DFT results

formula	system	theory	remark	result
4H-SiC	$\mathrm{V_{Si}}$-$\mathrm{C_{Si}}$ associate, one Si(h) and one Si(k) site, total magnetic moment 2 μB in charge state 0 and 3 μB in charge state -1, metastable configuration for charge 0	HISS + one-dimensional multiphonon theory with HSE06 coupling	may be a broken-symmetry spin state; the spin is unsure; other routes probably dominate; such values missed their lab check badly, and real capture can be far faster	hole-capture cross section of the -1 charge state at 300 K, direct multiphonon process 6.3e-23 cm²
wurtzite GaN	$\mathrm{F_{i}}$-$\mathrm{P_{N}}$ associate, M$_{tot}$ = 0 μ_B at q = +3, M$_{tot}$ = 1 μ_B at q = +2, metastable state at q = +3	HISS + one-dimensional multiphonon theory with HSE06 coupling	it has rearranged away from the named sites; one charge is never the lowest (negative U); the repulsion is overstated; such values missed their lab check badly, and real capture can be far faster	hole-capture cross section of the +2 charge state at 300 K, direct multiphonon process 8.8e-20 cm²